ε-FeSi-type nickel monosilicide, Al_Ni, Al doping level: 6.25% | PBE | a: 4.556 Å | average nearest-neighbor distance at the 7-coordinate dopant site: 2.554 Å | volume change per atom: 2.506 %
Pt2B (space group No. 194), Ir_Pt, Ir doping level: 6.25% | PBE | a: 2.921 Å | unit-cell parameter c: 10.49 Å | average nearest-neighbor distance at the 3-coordinate dopant site: 2.156 Å | volume change per atom: -0.583 %
ordered Zr0.5Ti0.5SSe (space group No. 156), I_Se (next to 3 Zr), -3% (0001) epitaxial strain, dopant fraction 1/8 | PBE+D3(BJ) | a: 3.456 Å | unit-cell parameter c: 12.00 Å | average nearest-neighbor distance at the 3-coordinate dopant site: 2.897 Å | volume change per atom: 1.999 %
germanium-III, P_Ge (site 1 of 2), on 1 of 24 sublattice sites | PBE | a: 6.035 Å | unit-cell parameter c: 7.036 Å | average nearest-neighbor distance at the 4-coordinate dopant site: 2.467 Å | volume change per atom: -0.438 %
C54 TiSi2 (space group Fddd), Nb substituting for Ti, 1 in 12 | PBEsol | a: 4.768 Å | unit-cell parameter b: 8.188 Å | unit-cell parameter c: 8.508 Å | average nearest-neighbor distance at the 10-coordinate dopant site: 2.683 Å | volume change per atom: 0.372 %
rubidium tetrachloroplatinate (space group No. 123) | PBEsol | a: 7.097 Å | unit-cell parameter c: 4.386 Å | calculated density: 3.817 g/cm³ | mean distance to the closest neighbouring atom: 2.594 Å | average distance between Pt and its 4 nearest neighbours: 2.296 Å
HfSnSi2O8 (space group I-4m2) | PBEsol | a: 6.548 Å | unit-cell parameter c: 6.009 Å | calculated density: 6.205 g/cm³ | mean distance to the closest neighbouring atom: 1.713 Å | average distance between Hf and its 8 nearest neighbours: 2.171 Å
copper ferrite (space group No. 227) | PBEsol | a: 8.054 Å | calculated density: 6.082 g/cm³ | mean distance to the closest neighbouring atom: 1.914 Å | average distance between Cu and its 4 nearest neighbours: 1.934 Å [observed: a = 8.39 Å (spinel), density = 5.42 g/cm³ (cubic spinel, 298 K, X-ray density)]
ScIn2Ga3N6 (space group No. 8) | PBE | a: 12.41 Å | unit-cell parameter b: 3.378 Å | unit-cell parameter c: 8.056 Å | calculated density: 5.776 g/cm³ | mean distance to the closest neighbouring atom: 2.025 Å | β angle of the conventional unit cell: 104.8 degrees
rhombohedral lithium niobate (space group No. 161) | PBEsol | a: 5.133 Å | unit-cell parameter c: 13.81 Å | calculated density: 4.674 g/cm³ | mean distance to the closest neighbouring atom: 1.917 Å | average distance between Nb and its 6 nearest neighbours: 1.997 Å [observed: a = 5.148, c = 13.863 Å (single crystal, congruent composition), density = 4.635 g/cm³ (single crystal, 298 K, stoichiometric composition)]
WSeTe (space group P63mc) | PBE+D3(BJ) | a: 3.387 Å | unit-cell parameter c: 13.24 Å | calculated density: 9.858 g/cm³ | mean distance to the closest neighbouring atom: 2.603 Å | average interlayer spacing: 6.619 Å
Hf5ZrN6 (space group No. 12), Se_N (next to 5 Hf and 1 Zr), Se doping level: 8.33% | PBEsol | a: 16.87 Å | unit-cell parameter b: 3.238 Å | unit-cell parameter c: 5.608 Å | average nearest-neighbor distance at the 6-coordinate dopant site: 2.512 Å | volume change per atom: 5.585 %